Q: What does r²SCAN give for CsBrF (I4/mmm)?
A: The total magnetic moment per atom is 0.0 μB per atom.

Task: estimate the HSE result for Ra$_{3}$Cd$_{2}$O$_{3}$S$_{2}$ (R3m).
Answer: calculated smallest direct band-gap energy E$_{g}$,dir 2.90 eV

Task: estimate the GGA-PBE result for Ge$_{3}$B$_{4}$O$_{12}$ (R3).
Answer: cell volume per atom 30 Å^3/atom

Q: What does r²SCAN+rVV10 give for SiP$_{2}$ (Pmc2$_{1}$)?
A: The density ρ is 2.34 g/cm^3, the E$_{hull}$ (compound itself excluded from the hull) is 27 meV/atom and the cohesion energy is 4.11 eV atom⁻¹.

Task: estimate the a learned potential, which relaxed it where DFT didn't result for MgMoO4 (F-43m).
Answer: volume V from ML-potential-only geometry optimization 25.76 Å^3/atom, formation energy after relaxation with a machine-learned potential only -2.347 eV atom⁻¹ and MLIP hull distance at the MLIP-optimized geometry 99 meV/atom

Q: What does r²SCAN+rVV10 give for Na$_{2}$Ti$_{2}$TeO$_{8}$ (C2/m)?
A: The shear modulus μ is 30 GPa and the Young's modulus is 80 GPa.

Q: What does r²SCAN give for CoV$_{2}$O$_{6}$ (C2)?
A: The E$_{form}$ is -2.2 eV atom⁻¹.

Q: What does r²SCAN give for beta-CrPO$_{4}$?
A: The calculated smallest direct band-gap energy E$_{g}$,dir is 2.54 eV.

Task: estimate the r²SCAN result for NaCa$_{2}$Al$_{3}$Si$_{3}$ (P-62m).
Answer: E$_{form}$ -0.3 eV atom⁻¹

Task: estimate the GGA-PBE result for La$_{4}$Mn$_{2}$P$_{2}$O$_{5}$ (R-3m).
Answer: cell volume per atom 18 Å^3/atom

Q: What does r²SCAN give for Nb$_{2}$B$_{3}$ (Cmcm)?
A: The total magnetic moment per atom is 0.0 μB per atom.

Q: What does r²SCAN give for Lu$_{2}$AuIn (Fm-3m)?
A: The E$_{form}$ is -0.7 eV atom⁻¹.